When the reaction C2H5* + H2O → C2H6O + H* at a full inhibitor layer of iodoethane (bound by EtI → C2H5* + I*; 1.7 per nm²) on amorphous HfO₂ film surface with an areal OH density of 6.7/nm² (cell footprint 1.19 nm²) is calculated with rev-vdW-DF2//r²SCAN+rVV10 (remark: r2SCAN+rVV10 missed its lab check on layers' densities and losses; one patch of a glass that a learned potential made; other bonds change too), the energy of the separated products relative to the separated reactants is 0.18 eV and the desorption energy of the gaseous by-product is 0.89 eV.